Simulation summary

We ran r2SCAN on HfScTa2Ga2 in Imma (remark: doubtful) and found that its mixing enthalpy with respect to P4/nmm ScTaGa and P4/nmm HfTaGa is 17.05 meV per atom.